{"formula": "Pb2Sn2As3", "sg": "R-3m, #166", "case": "(10-14) face", "xc": "r2SCAN+rVV10", "work function Φ [eV]": 4.34}
{"formula": "TbAlSi2", "sg": "P-3m1, #164", "case": "(0001) face", "xc": "DFT-r2SCAN", "work function Φ [eV]": 4.28}
{"formula": "CrAl7", "sg": "Fm-3m, #225", "case": "(110) face", "xc": "DFT-r2SCAN", "work function Φ [eV]": 4.06}
{"formula": "Er5HgTl3", "sg": "P63/mcm, #193", "case": "(11-22) face", "xc": "DFT-r2SCAN", "work function Φ [eV]": 3.67}
{"formula": "Sc4NCl5", "sg": "C2/m, #12", "case": "(100) face", "xc": "r2SCAN+rVV10", "work function Φ [eV]": 2.82}
{"formula": "Y4Mg3Ir2", "sg": "P2/m, #10", "case": "(20-1) face", "xc": "DFT (LDA)", "work function Φ [eV]": 3.04}
{"formula": "Zr4AgIn3", "sg": "I4/mmm, #139", "case": "(114) face", "xc": "DFT-r2SCAN", "work function Φ [eV]": 4.15}
{"formula": "MoB3", "sg": "R-3m, #166", "case": "(11-23) face", "xc": "DFT-r2SCAN", "work function Φ [eV]": 4.67}
{"formula": "Hg8Bi", "sg": "P-1, #2", "case": "(-211) face", "xc": "r2SCAN+rVV10", "work function Φ [eV]": 4.23}
{"formula": "Hf2Sn", "sg": "Pnma", "case": "(103) surface", "xc": "r2SCAN+rVV10", "work function Φ [eV]": 3.97}
{"formula": "BaY2O2", "sg": "I4/mmm, #139", "case": "(105) face", "xc": "r2SCAN+rVV10", "work function Φ [eV]": 2.69}
{"formula": "SbTe3", "sg": "P4/mmm", "case": "(103) surface", "xc": "r2SCAN+rVV10", "work function Φ [eV]": 4.68}
{"formula": "HfIrSn", "sg": "P-62m", "case": "(30-32) surface", "xc": "DFT-r2SCAN", "work function Φ [eV]": 4.25}
{"formula": "ZrFeCo", "sg": "Imma, #74", "case": "(211) face", "xc": "DFT-r2SCAN", "work function Φ [eV]": 3.97}
{"formula": "KTa3S6", "sg": "P-62m, #189", "case": "(0001) face", "xc": "DFT-PBEsol", "work function Φ [eV]": 2.26}
{"formula": "BaMg4Ag", "sg": "Pmma, #51", "case": "(102) face", "xc": "DFT-r2SCAN", "work function Φ [eV]": 2.91}
{"formula": "half-Heusler MgCuSb", "sg": "F-43m", "case": "(110) surface", "xc": "DFT-r2SCAN", "work function Φ [eV]": 3.92}
{"formula": "PdIn3Sn4", "sg": "I4/mmm, #139", "case": "(100) face", "xc": "r2SCAN+rVV10", "work function Φ [eV]": 4.14}
{"formula": "NbW3Mo2", "sg": "Imma, #74", "case": "(332) face", "xc": "DFT-r2SCAN", "work function Φ [eV]": 4.06}
{"formula": "CoNiSi", "sg": "Pnma, #62", "case": "(101) face", "xc": "DFT-r2SCAN", "work function Φ [eV]": 4.77}
{"formula": "La3RhSn", "sg": "Pnma, #62", "case": "(102) face", "xc": "DFT-r2SCAN", "work function Φ [eV]": 3.14}
{"formula": "Fe2NiB", "sg": "Pnma", "case": "(001) surface", "xc": "DFT-r2SCAN", "work function Φ [eV]": 4.76}
{"formula": "MoB", "sg": "I41/amd, #141", "case": "(105) face", "xc": "DFT-r2SCAN", "work function Φ [eV]": 4.95}
{"formula": "Ti2ZnN", "sg": "Cmcm", "case": "(001) surface", "xc": "DFT-r2SCAN", "work function Φ [eV]": 3.85}
{"formula": "NiInSb", "sg": "F-43m, #216", "case": "(210) face, NSP calculation", "xc": "r2SCAN+rVV10", "work function Φ [eV]": 4.45}
{"formula": "Hf5ZnSb3", "sg": "P63/mcm, #193", "case": "(0001) face", "xc": "DFT-r2SCAN", "work function Φ [eV]": 3.46}
{"formula": "Ta2Sn", "sg": "I4/mmm, #139", "case": "(105) face", "xc": "r2SCAN+rVV10", "work function Φ [eV]": 4.48}
{"formula": "Cr5B2P", "sg": "I4/mcm", "case": "(001) surface", "xc": "DFT-r2SCAN", "work function Φ [eV]": 4.64}
{"formula": "HfZr4O", "sg": "C2/c", "case": "(100) surface", "xc": "DFT-r2SCAN", "work function Φ [eV]": 3.57}
{"formula": "Hf4PdCu", "sg": "Cmmm", "case": "(100) surface", "xc": "DFT-r2SCAN", "work function Φ [eV]": 3.88}
{"formula": "MgSn", "sg": "P4/mmm, #123", "case": "(211) face", "xc": "DFT-r2SCAN", "work function Φ [eV]": 3.85}
{"formula": "Cu3TeS2", "sg": "C2/m, #12", "case": "(001) face", "xc": "DFT-r2SCAN", "work function Φ [eV]": 5.67}